Task: estimate the r²SCAN with half a core hole result for an O atom (neighbours In at 2.13 Å (which has 6 O), In at 2.14 Å (6 O), In at 2.21 Å (6 O)) in amorphous In-Ga-Zn oxide (In:Ga:Zn = 4:1:1) (defect-free, quenched sample 1, 1 eV broadening, energy scale calibrated to ZnO's measured peak) (remark: such values missed their lab check; a learned potential made the glass).
Answer: E_onset (O K-edge, σ = 0.25 Mb) 530.96 eV, normalized first moment of the O K-edge XAS spectrum over 528–548 eV 537.85 eV, energy of the 1st of 3 peaks in the oxygen K-edge X-ray absorption spectrum 533.2 eV, position of the 2nd of 3 oxygen K-edge absorption peaks 536.7 eV and hν at O K-edge XAS peak 3 of 3 539.2 eV

Task: estimate the r²SCAN result for K diffusion by exchange with a vacancy in Ti2AlN (P63/mmc) (on Al's site, paired with a vacancy of Al) (remark: this method missed its lab check; diffusion in real samples may be far faster).
Answer: activation energy of diffusion with equilibrium vacancies, referenced to bulk Al 3.63 eV

Task: estimate the r²SCAN ΔSCF on HSE06 geometries result for an O atom (bonded to 1 H at 0.99 Å and 2 Al at 1.86 to 1.87 Å; bonded to the added H; 1.3 Å into the amorphous Al2O3 from the interface at the N face (000-1) of GaN) at interstitial H (charge +1; 2.1 Å into the amorphous Al2O3 from the interface at the N face (000-1) of GaN) in a stack of Al2O3 on (0001) GaN (remark: atoms' shifts narrowly missed their lab check; one small model of the interface; the glass has partly ordered; includes a wider rearrangement of the stack).
Answer: EB − ⟨EB⟩ for O 1s (average taken inside the amorphous Al2O3 without the defect) 1.98 eV

Q: What does r²SCAN ΔSCF on r²SCAN+rVV10 geometries give for a surface In atom (bonded to 5 O, and to O of the adsorbate; 1.7 Å below the adsorbate-free surface's top heavy atom; one of 2 alike) beside reacted acetic acid (split into C2H3O2 (on In) and H (on O)) on hydroxylated cubic bixbyite In2O3(111) (3.4 bridging OH/nm²) (coverage 0.56 per nm²) (remark: its calibration, in a metal, may not carry over; other products may be lower)?
A: The EB(In 3d5/2) (adsorbate-free surface E_vac = 0, calibrated to one experimental line) is 448.59 eV.

Task: estimate the ωB97M-V//ωB97X-D3(BJ) result for the gas-phase abstraction Rh(Me-amd)(CO)2 + CH3 → Rh(CH3NC(CH3)NCH2)(CO)2 + CH4 (Me-amd: N,N'-dimethylacetamidinate) (remark: this method missed its lab check on activation energies).
Answer: enthalpy barrier at 298 K with respect to the free reactants on the doublet potential energy surface 31.6 kJ/mol

Task: estimate the optB88-vdW on rev-vdW-DF2 geometries result for an ordered monolayer of the phosphonic acid C4H11O3P (R-PO(OH)2 → RPO3H* + ½ H2, R = butyl) on unmodified palladium (111) (3.81 molecules per nm², 1 per cell) (remark: not checked against measurements; r2SCAN+rVV10's magnetism here may be an artefact; noisy by about 0.05 eV).
Answer: bare-substrate work function 5.59 eV

Q: What does HSE06 give for N on Si's site near the interface of pseudomorphic Si0.75Ge0.25 on Si(001) (3.7 Å into the Si from interface 1, at a site bonded to 4 Si) (remark: one site in one model)?
A: The total spin moment in charge state -1 is 0.00 μ_B, the length of the shortest bond formed by the N atom, with Si, charge state -1 is 1.817 angstrom and the IAO charge of the N atom, charge state -1 is -0.99 e.

Task: estimate the HSE06 on r²SCAN geometries result for a Ga atom (bonded to 4 O; 3.27 Å from the defect) at interstitial H (charge -1; as H on metal; nearest metals Ga at 1.6 Å, Ga at 2.7 Å, Zn at 3.0 Å, Zn at 3.0 Å and Ga at 3.1 Å) in non-crystalline Ga-Zn oxide of metal composition Ga:Zn = 2:1 (remark: such values missed their lab check; a learned potential made the glass; usually not the lowest form at this charge).
Answer: ⁷¹Ga quadrupole coupling constant (C_Q) 13.6 MHz

Task: estimate the harmonic transition-state theory on optB88-vdW//rev-vdW-DF2 result for RuF5* dissociation to RuF4* + F* on the Ru/Si termination of CsCl-type RuSi(110), Cl-precovered at 6.2 nm⁻² (0.97 nm² cell) (remark: the same calculation in rev-vdW-DF2 missed its lab check on clean surfaces' barriers; the surface itself rearranges; an adsorbed state may be short-lived; the saddle has no imaginary mode on a rigid slab; the search may have missed a lower arrangement of the layer; may be too fast, as any rise to the separated fragments isn't counted).
Answer: log10 of the forward rate constant in s⁻¹ at 200 °C 12.2, log10 of the forward rate constant in s⁻¹ at 300 °C 12.2 and log10 of the forward rate constant in s⁻¹ at 400 °C 12.3

Task: estimate the r²SCAN-D4//ωB97X-D3(BJ) result for Nb(CH3)3Cl2 + SiF2 → Nb(SiClF2)(CH3)3Cl (insertion, gas phase) (remark: the same calculation in ωB97M-V missed its lab check on transition metals' reaction enthalpies).
Answer: enthalpy of reaction at 298 K -106.4 kJ/mol

Q: What does CCSD(T)//ωB97X-D3(BJ) give for gaseous BMe2(dmae) (name: (2-dimethylaminoethoxy)dimethylborane) (remark: not checked against measurements)?
A: The IE_v is 8.74 eV and the AIE (cation is a loosely bound fragment complex) is 7.71 eV.

Q: What does r²SCAN with a full core hole give for an O atom (neighbours Ga at 1.93 Å (which has 4 O), Zn at 2.09 Å (5 O), In at 2.15 Å (5 O), In at 2.18 Å (6 O)) in amorphous In-Ga-Zn-O (In:Ga:Zn = 5:1:3) (defect-free, quenched sample 2, 1 eV broadening, energy scale calibrated to ZnO's measured peak) (remark: not checked against measurements; a learned potential made the glass)?
A: The cross section at the 1st of 3 maxima in the O K-edge NEXAFS spectrum is 1.02 Mb, the oxygen K-edge photoabsorption cross section at peak 2 of 3 is 0.90 Mb and the oxygen K-edge X-ray absorption cross section at peak 3 of 3 is 0.88 Mb.

Task: estimate the binary-encounter-Bethe (BEB) theory on G0W0 levels//ωB97X-D3(BJ) result for gaseous MnO (name: manganese monoxide) (remark: not checked against measurements).
Answer: total electron-impact ionization cross section at 10 eV 0.161 Å², total electron-impact ionization cross section at 12 eV 0.646 Å², total electron-impact ionization cross section at 15 eV 1.53 Å², total electron-impact ionization cross section at 20 eV 2.78 Å², total electron-impact ionization cross section at 30 eV 4.34 Å² and total electron-impact ionization cross section at 50 eV 5.68 Å²

Task: estimate the r²SCAN+rVV10 result for the etch step *TiCl + HF(g) → *TiCl-F + H (on 1 O) (HF splitting its H-F bond) on surface-chlorinated rutile-type TiO2(110) with Cl areal densities of 2.6 nm⁻² (terminal) and 2.6 nm⁻² (bridging) (1.15 nm² cell) (remark: not checked against measurements; includes the strain of a crowded layer; other bonds change too; sensitive to the slab's thickness; the product isn't quite the equation's).
Answer: ΔE_rxn (separated reactants → product) -1.27 eV

Q: What does RPBE//r²SCAN+rVV10 give for a neutral Be atom on In's site in clean InP(110) (1.47 nm² cell) (remark: r2SCAN+rVV10 missed its lab check; may include the trapping of the dopant's carrier)?
A: The segregation energy from the 6th layer to the outermost layer, negative when segregation is favoured is 0.07 eV, the segregation energy from the sixth atomic layer to the second atomic layer, negative if favourable is 0.06 eV, the segregation energy from the 6th to the 3rd atomic layer, negative if favorable is -0.02 eV and the segregation energy from layer 6 to layer 4, negative if favorable is -0.01 eV.

Q: What does HSE06 (partly with r²SCAN force constants) + T-matrix and Boltzmann transport give for Ga_Be in bromellite (BeO) (charge -1, no free-carrier scattering, 1e20 defects/cm³, averaged over directions) (remark: the same calculation in r2SCAN missed its lab check on dopants that give free carriers; the defect's scattering is probably a little low)?
A: The phonon thermal conductivity at 300 K with defect-induced force-constant changes but no mass difference is 136 W/m·K.

Task: estimate the HISS result for Co_Y in cubic Y2O3 (Ia-3) (on the Y site with 6 O neighbours at a mean 2.28 Å, net spin 4 μB at charge 0 and 3 μB at charge -1) (remark: the carrier changes its orbital on the way; a real capture probably passes through an excited state; the host also self-traps holes; such barriers missed their lab check, and real ones can be far lower).
Answer: Marcus barrier for hole capture in charge state -1 0.20 eV

Task: estimate the RPBE ΔSCF on r²SCAN+rVV10 geometries result for a C atom (bonded to H and 2 C, and to Rh of the surface; one of 4 alike) of intact adsorbed HfCp(NMe2)3 on Rh(111) (clean surface) (coverage 1.01 per nm²) (remark: not checked against measurements; partly dissociated, with a bond stretched by over 18%).
Answer: core-level C 1s binding-energy shift (relative to C bonded to H, 2 C and Hf in gaseous HfCp(NMe2)3, after adding the adsorbate-free surface's work function) -0.78 eV

Task: estimate the r²SCAN+rVV10 with PBEsol's Born charges and ε∞ result for (Zn, Ta) co-doped CaTiO3 perovskite (1 Zn and 2 Ta on Ti sites per 8 f.u.) (lowest arrangement found, stress-free, space group P1, pseudocubic axes a ≤ b ≤ c, single domain at 0 K and fixed strain) (remark: this method missed its lab check; the cell is polar, so this may be a frozen ferroelectric's response; r2SCAN+rVV10 overestimates undoped CaTiO3's permittivity).
Answer: minimum eigenvalue of the total (electronic + ionic) dielectric tensor 58.1, intermediate principal component of the diagonalized static dielectric tensor 136 and largest principal static dielectric constant 175

Task: estimate the HISS result for S on Si's site next to Se on Si's site in diamond cubic Si (Fd-3m) (net spin 0 μB at charge +2 and 1 μB at charge +1) (remark: this method missed its lab check).
Answer: (2+/+) level relative to the valence band maximum 1.06 eV and (2+/+) level's depth below the conduction band minimum 0.36 eV

Task: estimate the r²SCAN result for brittle cleavage along a (0001) sheet of Ag solutes occupying Ru lattice sites in Ru (P63/mmc) (3.95 Ag per nm² or 1 per 4 primitive cells of the plane, neutral cell, cut between atomic planes 2.13 Å apart).
Answer: unrelaxed E_sep (opening δ = 2.2 Å) 4.521 J m⁻² and rigid separation energy in the large-separation limit 4.941 J m⁻²

Task: estimate the optB86b-vdW result for a bilayer of ZrSSe (S-Zr-Se from the bottom) sliding from AbC AbC to AbC BcA stacking (sites lettered from the bottom, anions in capitals) (remark: not checked against measurements; sensitive to the choice of valence shells).
Answer: interlayer binding energy per unit area in AbC AbC stacking 22.46 meV/Å², sliding barrier starting from the AbC AbC stacking configuration 33.19 meV per unit cell, Eb per area for sliding from AbC AbC stacking order 2.787 meV/Å², sliding energy barrier from AbC BcA stacking 2.70 meV per unit cell and peak interlayer shear stress (AbC AbC start) 501 MPa

Task: estimate the r²SCAN on HSE06 geometries result for the Ti_Al-Hf_Al complex in AlN (charge 0, spin 1, about C1 symmetry).
Answer: total net spin on aluminum atoms 0.18 electrons, total net spin on hafnium atoms 0.28 electrons, total net spin on nitrogen atoms 0.35 electrons and total net spin on titanium atoms 1.19 electrons

Q: What does G0W0@ωB97X-D3(BJ)//ωB97X-D3(BJ) give for gaseous SnCl2 (name: tin dichloride) (remark: not checked against measurements)?
A: The ionisation energy of occupied level 2, counted from the highest, degenerate levels grouped is 11.3 eV, the ionisation energy of occupied level 3, counted from the highest, degenerate levels grouped is 11.6 eV, the ionisation energy of occupied level 4, counted from the highest, degenerate levels grouped is 12.2 eV, the ionisation energy of occupied level 5, counted from the highest, degenerate levels grouped is 13.0 eV, the ionisation energy of occupied level 6, counted from the highest, degenerate levels grouped is 16.0 eV and the ionisation energy of occupied level 7, counted from the highest, degenerate levels grouped is 24.3 eV.

Q: What does binary-encounter-Bethe (BEB) theory on Hartree-Fock orbitals with an ωB97M-V threshold give for gaseous SnCl3(OEt) (name: trichloro(ethoxo)tin) (remark: not checked against measurements)?
A: The Maxwellian-averaged ionization rate coefficient at an electron temperature of 2 eV is 2e-16 m³/s and the Maxwellian-averaged ionization rate coefficient at an electron temperature of 3 eV is 2.3e-15 m³/s.

Task: estimate the r²SCAN result for InN (P63mc) with Ge on 1.39% of the In sites (4.5×10²⁰ cm⁻³) (periodic array of neutral dopants, at the undoped r2SCAN lattice) (remark: not checked against measurements).
Answer: mean Δa/a0 (free cell) -0.112 %, relative c-axis expansion expected on cell optimization -0.067 %, in-plane lattice strain (⊥ c) on relaxing the cell -0.135 % and dopant lattice expansion coefficient β = (Δa/a)/N -2.52 Å^3

Q: What does RPBE//r²SCAN+rVV10 give for the reaction NH2(surface) + 1/2 Br2(g) → Br(surface) + 1/2 N2(g) + H2(g) on β-Si3N4(10-10) with 4.5 NH2 and 4.5 NH per nm², after replacing 4.5 NH2 per nm² by Br (1.32 nm² cell) (remark: not checked against measurements)?
A: The average reaction energy from zero to this coverage is 0.32 eV.

Q: What does PBEsol on r²SCAN geometries give for La_Si in TiSi (Pnma) (rich limits set by the pure elements or spontaneous vacancies, ignoring other compounds) (remark: not checked against measurements)?
A: The dissolution energy of La from bulk La (Ti-rich) is 3.23 eV and the dissolution energy of La from bulk La (Si-rich) is 4.94 eV.

Q: What does GGA-PBEsol give for the band of the rock of NH2 bonded to two Hf (3 modes per cell) at the reacting site before the step N-H* + HfCl4 → N-HfCl3* + HCl on monoclinic HfO2(001) after amination, bearing bridging NH2 at 3.8 nm⁻² and bridging OH at 3.8 nm⁻² (1.1 nm² cell) (remark: not checked against measurements; rough, from few k-points)?
A: The infrared intensity per cell, sum of the two in-plane polarizations is 87 km/mol.

Q: What does GGA-PBEsol give for O_i in InN (charge +1, 1 unpaired electron) (remark: from a small supercell, whose images affect the defect strongly)?
A: The distance between O and its nearest N neighbour is 1.36 angstrom and the radial distance R of the 2 nearest In atoms from O is 2.17 angstrom.

Q: What does HSE06-D3(BJ)//r²SCAN+rVV10 give for the reaction Cu(CO)* + Cl* → Cu vacancy + CuCl(CO)(g) at a top Cu atom (originally bonded to 3 Cl) on CuCl(110) slab (1.60 nm² cell) (remark: not checked against measurements; the whole slab distorted, so it may not be the real surface)?
A: The etch product desorption energy is 1.91 eV.

Task: estimate the LAK on r²SCAN geometries result for an O atom (bonded to 1 Ga and 3 Zn at 1.91 to 2.04 Å) in non-crystalline Ga-Zn oxide of metal composition Ga:Zn = 1:2 (defect-free, quenched sample 5) (remark: such values missed their lab check; a learned potential made the glass).
Answer: ¹⁷O QCC (C_Q) -1.75 MHz